compound & space group & system & method & remark & surface energy [J m-2] & experimental value \\
\hline
orthorhombic BeCdS$_2$ & Pna2$_1$ & (100)-oriented surface & r2SCAN+rVV10 & - & 0.62 & - \\
PaRhAl$_5$ (100) surface & P4/mmm & - & r²SCAN & - & 1.67 & - \\
orthorhombic Mo$_3$Ti & Immm & (103)-oriented surface & r²SCAN & - & 3.06 & - \\
monoclinic Cu2GeS3 & Cc & (110) surface & r²SCAN & - & 0.44 & - \\
orthorhombic Ga$_8$Ag$_3$Tb$_3$ & Immm & (123)-oriented surface & r²SCAN & - & 1.06 & - \\
YMn4In4Al4 & I4/mmm & (100) surface & r²SCAN & - & 0.99 & - \\
monoclinic ordered Sc$_{0.125}$Al$_{0.875}$N & Cm & (001)-oriented surface & r²SCAN & - & 2.05 & - \\
monoclinic VSrSe$_3$ & P2$_1$ & (11$\bar{1}$)-oriented surface & r²SCAN & - & 0.25 & - \\
wurtzite-stannite MgCu$_2$SiS$_4$ & - & (110)-oriented surface & r2SCAN+rVV10 & - & 0.53 & - \\
orthorhombic In$_2$Te$_2$S & Imm2 & (130)-oriented surface & r²SCAN & - & 0.30 & - \\
Th2Zn17-type Co$_{17}$Y$_2$ & - & (0001)-oriented surface & r²SCAN & - & 2.24 & - \\
cubic Sr$_3$Na & Pm$\bar{3}$m & (100)-oriented surface & r²SCAN & - & 0.32 & - \\
monoclinic WGeAs & C2/m & (10$\bar{1}$)-oriented surface & r²SCAN & - & 1.40 & - \\
Rb5AsS4Br2 & Amm2 & (010) surface & r2SCAN+rVV10 & - & 0.28 & - \\
orthorhombic In$_5$As$_3$S$_3$ & Pmm2 & (132)-oriented surface & r2SCAN+rVV10 & - & 0.64 & - \\
stannite-type GaZn$_2$CuSe$_4$ & - & (101)-oriented surface & r²SCAN & - & 0.52 & - \\
monoclinic Nd$_2$PbSi$_2$Se$_8$ & C2/c & (100)-oriented surface & r2SCAN+rVV10 & - & 0.41 & - \\
cubic Pb$_2$Mg$_3$Li & Pn$\bar{3}$m & (210)-oriented surface & r²SCAN & - & 0.56 & - \\
TlZn3GaO6 & R3m & (01-12) surface & r²SCAN & may be polar & 1.14 & - \\
orthorhombic Ta$_5$B$_6$ & Cmmm & (081)-oriented surface & r²SCAN & - & 3.20 & - \\
rhombohedral Zr$_2$PTe & R3m & (0001)-oriented surface & r²SCAN & - & 0.78 & - \\
RbPrTe4 & P4/nbm & (111) surface & r2SCAN+rVV10 & - & 0.47 & - \\
scheelite-type silver pertechnetate & I4$_1$/a & (121)-oriented surface & r2SCAN+rVV10 & - & 0.59 & - \\
rhombohedral FeZnLa$_2$O$_6$ & R$\bar{3}$ & (11$\bar{2}$0)-oriented surface & r²SCAN & - & 0.96 & - \\
monoclinic CdAg$_2$GeTe$_3$Se & Cm & (110)-oriented surface & r2SCAN+rVV10 & perhaps lowered by a distortion & 0.42 & - \\
2H-silicon carbide & P6$_3$mc & (21$\bar{3}$0)-oriented surface & r²SCAN & - & 2.83 & SiC (hexagonal, P63mc): mean surface energy = 3 J/m² \\
alpha-arsenic telluride & - & (201)-oriented surface & r2SCAN+D4 & - & 0.19 & - \\
orthorhombic silicon monoselenide & Pnma & (001)-oriented surface & r2SCAN+rVV10 & - & 0.14 & - \\
monoclinic MoAlO$_3$ & C2/c & (310)-oriented surface & r2SCAN+U & - & 1.50 & - \\
monoclinic aluminum telluride & Cc & (010)-oriented surface & r2SCAN+rVV10 & perhaps lowered by a distortion & 0.53 & - \\
orthorhombic CoScGe & Pnma & (201)-oriented surface, spin-unpolarized & GGA-PBEsol & - & 1.86 & - \\
monoclinic Y$_2$Na$_2$B$_2$TeO$_{10}$ & P2$_1$/c & (011)-oriented surface & r2SCAN+rVV10 & - & 1.09 & - \\